Computed values

K<sub>3</sub>V<sub>2</sub>Cl<sub>7</sub> (No. 139) by r2SCAN+U+rVV10 -> volume 25.4 Å³ per atom
SrRhF<sub>6</sub> (No. 225) by r²SCAN -> volume 20.1 Å³ per atom